Calculated properties

compound & space group & case & theory & calculated energy gap [eV] \\
\hline
CsVOBrCl3 & P1 & +2% biaxial strain in the (100) plane & N12-SX & 2.25 \\
monoclinic Al$_5$CuNi$_2$ & No. 6 & - & DFT (r2SCAN) & 0.00 \\
monoclinic SnSi$_3$ & No. 8 & - & HLE17 & 1.04 \\
orthorhombic Pb$_8$SSe$_6$Te & No. 65 & - & DFT (r2SCAN) & 0.62 \\